| Formula | Symmetry | Case | Functional | Remark | Result |
|---|---|---|---|---|---|
| SiO2(101) (α-cristobalite, 4.9 single silanols/nm²) | - | reaction O-WCl5* + H2O → O-WCl4(OH)* + HCl (co-reactant's ligand exchange; following O-H* + WCl6 → O-WCl5* + HCl; the grafted W is bonded to one O of the surface), lateral cell size 1.63 nm² | transition-state theory on RPBE//r2SCAN+rVV10 | r2SCAN+rVV10 missed its lab check on barriers | log10 of the rate constant (s⁻¹) for reaction from the adsorbed state at 300 °C 0.6; log10 of the rate constant (s⁻¹) for reaction from the adsorbed state at 400 °C 2.3 |
| GaAs | F-43m, no. 216 | F_i at the As core of the perfect 60° dislocation, Burgers vector 1/2⟨110⟩, line along ⟨110⟩, glide plane (111), core structure: glide set, with a 5/7 ring and a single period, one defect per 16.0 Å of line | DFT-r2SCAN | this method missed its lab check in Si; includes the potential of a charged line, which depends on the cell | segregation energy to the dislocation with EF at VBM + 0.16 eV, sign chosen so that positive means attraction 1.38 eV; segregation energy to the dislocation with EF at VBM + 0.72 eV, sign chosen so that positive means attraction 0.51 eV |
| gaseous TaF5(NHMe2) | - | name: (dimethylamine)pentafluorotantalum | binary-encounter-Bethe (BEB) theory on G0W0 levels//ωB97X-D3(BJ) | not checked against measurements | Maxwellian electron-impact ionization rate coefficient at Te = 2 eV 7.5e-17 m³/s; Maxwellian electron-impact ionization rate coefficient at Te = 3 eV 1.1e-15 m³/s; Maxwellian electron-impact ionization rate coefficient at Te = 5 eV 1.1e-14 m³/s; Maxwellian electron-impact ionization rate coefficient at Te = 10 eV 8.3e-14 m³/s |
| diamond(111), with one H on each top C atom | - | reaction C-H* + ZnEt2 → C-ZnEt* + C2H6 (ligand exchange on a hydrogen-ended surface), 0.88 nm² cell | r2SCAN+rVV10 | - | transition-state interatomic distance of the H–C bond made in the reaction 1.63 Å; transition-state interatomic distance of the Zn–C bond made in the reaction 2.38 Å; TS bond length of the C–H bond that is cleaved 1.69 Å; TS bond length of the Zn–C bond that is cleaved 2.15 Å; lower bound on the imaginary mode frequency at the first-order saddle point 1476 1/cm |